- strontium hafnium niobium oxide (Sr₂HfNbO₆) (I4/m): DFT-PBE (remark: doubtful: it includes the strain energy of another functional's geometry) formation energy per atom -3.1 eV per atom
- ordered AgCl₀.₅I₀.₅ (P3m1): DFT (LDA) calculated min. direct gap 0.686 eV
- GeBi₂Te₄, sheet, uniaxial strain of +1% parallel to the shortest primitive vector: DFT-HSE06 EA 4.1 eV
- MgSc intermetallic (Pm3̄m), in the unit cell of MgEr: DFT-PBEsol average nearest-neighbor distance 3.289 Å, mean distance between the scandium site and the 8 closest atoms 3.289 Å
- CoNiGeSi (Pm), -1.6% uniaxial strain parallel to [100]: RPBE electronic DOS in a window of about ±0.2 eV centered on the Fermi energy 0.383 states/eV per atom, total energy per atom referenced to zero strain 0.906 meV/atom, uniaxial tensile stress (negative in compression) -1.579 GPa
- AuHgSn₈ intermetallic (C222), +0.8% uniaxial strain parallel to [100]: PET-MAD-S 1.6 (machine-learned potential) volume 26 Å^3/atom
- ordered Sn₀.₅Ge₁.₅SiN₄ (Pm), +0.5% biaxial strain parallel to (010): DFT-PBE total energy per atom referenced to zero strain 0.654 meV/atom, average of the two in-plane principal stresses (tension taken as positive) 1.861 GPa
- ZrSiS (zirconium silicon sulfide) (P4/nmm): DFT (LDA) formation energy per atom -1.5 eV per atom
- HfSnO4 (Cmmm), -2.4% uniaxial strain along [100]: DFT-PBEsol lowest q = 0 optical phonon frequency ν_opt (minus sign if imaginary) 103.4 cm⁻¹
- wurtzite AlAs (P63mc): DFT-PBEsol lowest q = 0 optical phonon frequency ν_opt (minus sign if imaginary) 66.85 cm⁻¹
- ordered TlGaSe₁.₅Te₀.₅ (P3m1): r²SCAN+rVV10 calculated E_gap 0.0 eV
- TiMoN2 (C2/m), -0.8% biaxial strain in the (100) plane: DFT-PBEsol unit-cell parameter a 9.875 Å, unit cell dimension b 5.612 Å, lattice parameter c 5.493 Å, crystallographic density D_x 7.499 g cm⁻³, average nearest-neighbor distance 2.119 Å, shortest N nearest-neighbour distance 2.105 Å